Task: estimate the r²SCAN result for an O atom (bonded to 2 In and 2 Ga; 2.64 Å from the defect) at an O vacancy (charge +2; the missing O was bonded to 3 Ga; nearest metals Ga at 1.8 Å, Ga at 2.1 Å, Ga at 2.8 Å, In at 3.1 Å and Ga at 3.5 Å) in amorphous oxide of In and Ga in the atomic ratio 1:2 (remark: such values missed their lab check; a learned potential made the glass).
Answer: quadrupole coupling C_Q of ¹⁷O 2.21 MHz and field-gradient asymmetry η 0.86